{"formula": "gaseous ZnMe(NiPr2)", "case": "name: (diisopropylamido)(methyl)zinc", "xc": "ωB97M-V without VV10//ωB97X-D3(BJ)", "remark": "not checked against measurements", "rotationally averaged electronic polarisability in the static limit [Å^3]": 18.3}
{"formula": "gaseous Al(Me-amd)", "case": "name: (N,N'-dimethylacetamidinato)aluminium", "xc": "ωB97M-V without VV10//ωB97X-D3(BJ)", "remark": "not checked against measurements", "rotationally averaged electronic polarisability in the static limit [Å^3]": 16.7}
{"formula": "gaseous AuMe2", "case": "name: dimethylgold", "xc": "ωB97M-V without VV10//ωB97X-D3(BJ)", "remark": "not checked against measurements", "rotationally averaged electronic polarisability in the static limit [Å^3]": 10.8}
{"formula": "gaseous Zn(CF3)", "case": "name: (trifluoromethyl)zinc", "xc": "ωB97M-V without VV10//ωB97X-D3(BJ)", "remark": "not checked against measurements", "rotationally averaged electronic polarisability in the static limit [Å^3]": 7.87}
{"formula": "gaseous YBr2(NH2)", "case": "name: amidodibromoyttrium", "xc": "ωB97M-V without VV10//ωB97X-D3(BJ)", "remark": "not checked against measurements", "rotationally averaged electronic polarisability in the static limit [Å^3]": 13.7}
{"formula": "gaseous Ir(NMe2)3", "case": "name: tris(dimethylamido)iridium", "xc": "ωB97M-V without VV10//ωB97X-D3(BJ)", "remark": "not checked against measurements", "rotationally averaged electronic polarisability in the static limit [Å^3]": 23.4}
{"formula": "gaseous Si(OMe)2(OiPr)", "case": "name: isopropoxodimethoxosilicon", "xc": "ωB97M-V without VV10//ωB97X-D3(BJ)", "remark": "not checked against measurements", "rotationally averaged electronic polarisability in the static limit [Å^3]": 15.7}
{"formula": "gaseous BiF", "case": "name: bismuth monofluoride", "xc": "ωB97M-V without VV10//ωB97X-D3(BJ)", "remark": "not checked against measurements", "rotationally averaged electronic polarisability in the static limit [Å^3]": 6.79}
{"formula": "gaseous InMe3(OMe2)", "case": "name: (dimethyl ether)trimethylindium", "xc": "ωB97M-V without VV10//ωB97X-D3(BJ)", "remark": "not checked against measurements", "rotationally averaged electronic polarisability in the static limit [Å^3]": 16.3}
{"formula": "gaseous Ni(C2H4)(CO)3", "case": "name: tricarbonyl(ethylene)nickel", "xc": "ωB97M-V without VV10//ωB97X-D3(BJ)", "remark": "not checked against measurements", "rotationally averaged electronic polarisability in the static limit [Å^3]": 14.5}
{"formula": "gaseous Mo(PhEt)(CO)3", "case": "name: tricarbonyl(ethylbenzene)molybdenum", "xc": "ωB97M-V without VV10//ωB97X-D3(BJ)", "remark": "not checked against measurements", "rotationally averaged electronic polarisability in the static limit [Å^3]": 26.3}
{"formula": "gaseous Ni(N2)", "case": "name: (dinitrogen)nickel", "xc": "ωB97M-V without VV10//ωB97X-D3(BJ)", "remark": "not checked against measurements", "rotationally averaged electronic polarisability in the static limit [Å^3]": 7.69}
{"formula": "gaseous TaOCl", "case": "name: chlorooxotantalum", "xc": "ωB97M-V without VV10//ωB97X-D3(BJ)", "remark": "not checked against measurements; a ground state's spin is unsure; spin-contaminated; lacks the spin-orbit correction", "rotationally averaged electronic polarisability in the static limit [Å^3]": 10.9}
{"formula": "gaseous PbF4", "case": "name: lead tetrafluoride", "xc": "ωB97M-V without VV10//ωB97X-D3(BJ)", "remark": "not checked against measurements", "rotationally averaged electronic polarisability in the static limit [Å^3]": 6.01}
{"formula": "gaseous In(OH)2", "case": "name: dihydroxoindium", "xc": "ωB97M-V without VV10//ωB97X-D3(BJ)", "remark": "not checked against measurements", "rotationally averaged electronic polarisability in the static limit [Å^3]": 7.88}
{"formula": "gaseous CoCp2", "case": "name: bis(cyclopentadienyl)cobalt", "xc": "ωB97M-V without VV10//ωB97X-D3(BJ)", "remark": "not checked against measurements; a ground state's spin is unsure", "rotationally averaged electronic polarisability in the static limit [Å^3]": 18.7}